Calculated properties

When PbCdSSe in R3m, No. 160 is calculated with DFT (PBEsol), the electron effective mass is 0.21 m_e.